Computed values

When GdNiSb (F-43m, #216) is calculated with DFT-r2SCAN, the largest atomic spin magnetic moment is 7.032 μB.

We ran DFT (LDA) on LaYO3 (P3m1) and found that its volume per atom is 14 Å³/atom.